Simulation summary

1. Li2NbOsO6 (R3, #146), -1.2% biaxial strain parallel to (0001): LDA lattice strain Δd/d0 of the (0001) planes 1.029 %
2. ordered MoS0.25Te1.75 (P3m1, #156), +1.2% biaxial strain parallel to (0001): rev-vdW-DF2 lattice strain Δd/d0 of the (0001) planes -0.596 %
3. ZnMn3O7 (R-3, #148), -2% biaxial strain parallel to (0001): PBEsol lattice strain Δd/d0 of the (0001) planes 2.140 %
4. ordered WS1.25Se0.75 (P3m1, #156), -1% biaxial strain parallel to (0001): PBE+D3(BJ) lattice strain Δd/d0 of the (0001) planes 0.358 %
5. ordered InSe0.5S0.5 (R3m, #160), +1.5% biaxial strain parallel to (0001): PBE+D3(BJ) lattice strain Δd/d0 of the (0001) planes -1.285 %
6. Tl2As2SnS6 (P-3, #147), -2.4% biaxial strain parallel to (0001): r2SCAN lattice strain Δd/d0 of the (0001) planes 2.342 %
7. InGaPAs (P3m1), +2% biaxial strain in the (0001) plane: PBE lattice strain Δd/d0 of the (0001) planes -0.839 %
8. PdMnSbBi (P3m1, #156), +0.75% biaxial strain parallel to (0001): PBEsol lattice strain Δd/d0 of the (0001) planes -0.839 %
9. ordered Ga0.75Al0.25As0.25Sb0.75 (R3m, #160), +3% biaxial strain parallel to (0001): PBEsol lattice strain Δd/d0 of the (0001) planes -1.433 %
10. ordered In0.5Al0.5P (R3m, #160), -1% biaxial strain parallel to (0001): PBE lattice strain Δd/d0 of the (0001) planes 0.542 %
11. Y3TiO6 (P-62m, #189), +2.25% biaxial strain parallel to (0001): r2SCAN lattice strain Δd/d0 of the (0001) planes -1.734 %
12. NbWMo2S8 (P3m1, #156), +0.75% biaxial strain parallel to (0001): PBE+D3(BJ) lattice strain Δd/d0 of the (0001) planes -0.212 %
13. Au3Ag4In5 (P3m1, #156), +0.5% biaxial strain parallel to (0001): PBE+D3(BJ) lattice strain Δd/d0 of the (0001) planes -0.639 %
14. ScGaAl2O6 (R3, #146), +4.5% biaxial strain parallel to (0001): PBE lattice strain Δd/d0 of the (0001) planes -2.769 %
15. ordered In0.25Ga0.75Te0.25Se0.75 (P3m1, #156), +1.5% biaxial strain parallel to (0001): PBE+D3(BJ) lattice strain Δd/d0 of the (0001) planes -0.903 %
16. Ge2As2Te5 (P-3m1, #164), -1% biaxial strain parallel to (0001): rev-vdW-DF2 lattice strain Δd/d0 of the (0001) planes 1.218 %
17. ScAlO3 (R3c, #161), -0.8% biaxial strain parallel to (0001): PBEsol lattice strain Δd/d0 of the (0001) planes 0.640 %
18. In3AsSb2 (P3m1, #156), +1.5% biaxial strain parallel to (0001): PBEsol lattice strain Δd/d0 of the (0001) planes -0.938 %
19. ordered Ge1.5Si1.5N4 (R3, #146), -1.5% biaxial strain parallel to (0001): PBEsol lattice strain Δd/d0 of the (0001) planes 0.772 %
20. GaAl6As5Sb2 (R3m, #160), -1.6% biaxial strain parallel to (0001): PBEsol lattice strain Δd/d0 of the (0001) planes 0.872 %
21. ordered MgSe0.25Te0.75 (P3m1, #156), -1% biaxial strain parallel to (0001): PBE lattice strain Δd/d0 of the (0001) planes 0.847 %
22. ordered Sn0.5Ge0.5Te (R-3m, #166), +0.8% biaxial strain parallel to (0001): r2SCAN lattice strain Δd/d0 of the (0001) planes -0.641 %
23. ordered Cd0.5Hg0.5ZrS3 (R32, #155), +0.8% biaxial strain parallel to (0001): PBEsol lattice strain Δd/d0 of the (0001) planes -1.076 %
24. MnCo3PbGa3 (R3, #146), -2% biaxial strain parallel to (0001): PBEsol lattice strain Δd/d0 of the (0001) planes 2.367 %
25. CoZnOS (P3m1, #156), -1.2% biaxial strain parallel to (0001): PBEsol lattice strain Δd/d0 of the (0001) planes 0.885 %
26. wurtzite MgS (P63mc), +0.8% biaxial strain in the (0001) plane: PBEsol lattice strain Δd/d0 of the (0001) planes -0.931 %
27. AgNiAsCl (R3m, #160), -0.8% biaxial strain parallel to (0001): PBE lattice strain Δd/d0 of the (0001) planes 0.730 %
28. TiMoSe2Te2 (P-6m2, #187), +1.6% biaxial strain parallel to (0001): PBE+D3(BJ) lattice strain Δd/d0 of the (0001) planes -0.770 %
29. Zn2PBr (R3m), -1% biaxial strain in the (0001) plane: PBE+D3(BJ) lattice strain Δd/d0 of the (0001) planes 0.530 %
30. ordered CdSe0.25Te0.75 (P3m1, #156), -2% biaxial strain parallel to (0001): PBE lattice strain Δd/d0 of the (0001) planes 1.551 %
31. CdSnO3 (R32, #155), +3% biaxial strain parallel to (0001): PBEsol lattice strain Δd/d0 of the (0001) planes -2.745 %
32. trigonal Se (P3_221, #154), +0.5% biaxial strain parallel to (0001): PBE+D3(BJ) lattice strain Δd/d0 of the (0001) planes -0.279 %